DFT results

Task: estimate the r2SCAN on r2SCAN+rVV10 geometries result for a surface Hf atom (bonded to 7 O, and to O of the adsorbate; 2.5 Å below the adsorbate-free surface's top heavy atom) beside intact adsorbed Si(OEt)4 on OH-terminated amorphous HfO₂ (6.7 OH nm⁻²) (adsorption density 0.84 nm⁻²) (remark: one small patch, and a learned potential made the glass; a bond of the surface opens).
Answer: net Bader charge of the hafnium atom in the ground state 2.67 e and final-state Bader charge of Hf, including the core-hole charge 2.82 e